| Crystal | Symmetry | Method | Result |
|---|---|---|---|
| NaLiTe | Pnma, #62 | r²SCAN+rVV10 | E_b (lowest exciton, electronic + ionic screening) 0.0416 eV; lowest-exciton radius r_exc including lattice polarization 18.4 Å; energy below which phonons contribute 90% of the ionic screening 42 meV; phonon-screening-induced relative reduction in E_b of the lowest exciton 57 %; ratio E_b/ħω_ph for the direct exciton and the highest-frequency polar phonons 0.99 |
| Sn2(BO3)Cl | P321, #150 | r²SCAN+rVV10 | E_b (lowest exciton, electronic + ionic screening) 0.1706 eV; lowest-exciton radius r_exc including lattice polarization 4.6 Å; phonon-screening-induced relative reduction in E_b of the lowest exciton 55 %; energy below which phonons contribute 90% of the ionic screening 89 meV |
| NaLi3S2 | P21/m | r²SCAN+rVV10 | E_b (lowest exciton, electronic + ionic screening) 0.0791 eV; lowest-exciton radius r_exc including lattice polarization 9.2 Å; phonon-screening-induced relative reduction in E_b of the lowest exciton 66 %; energy below which phonons contribute 90% of the ionic screening 59 meV |
| PbI2 | P-3m1 | r²SCAN+rVV10 | E_b (lowest exciton, electronic + ionic screening) 0.0601 eV; lowest-exciton radius r_exc including lattice polarization 11.9 Å; energy below which phonons contribute 90% of the ionic screening 15 meV; phonon-screening-induced relative reduction in E_b of the lowest exciton 49 %; ratio E_b/ħω_ph for the direct exciton and the highest-frequency polar phonons 3.95 |
| Li2GaAlO4 | P2_1, #4 | r²SCAN+rVV10 | E_b (lowest exciton, electronic + ionic screening) 0.2931 eV; lowest-exciton radius r_exc including lattice polarization 4.7 Å; phonon-screening-induced relative reduction in E_b of the lowest exciton 49 %; energy below which phonons contribute 90% of the ionic screening 109 meV |
| Na2SnSe3 | P2_1/c, #14 | r²SCAN+rVV10 | E_b (lowest exciton, electronic + ionic screening) 0.0560 eV; lowest-exciton radius r_exc including lattice polarization 14.6 Å; energy below which phonons contribute 90% of the ionic screening 33 meV; phonon-screening-induced relative reduction in E_b of the lowest exciton 47 %; ratio E_b/ħω_ph for the direct exciton and the highest-frequency polar phonons 1.68 |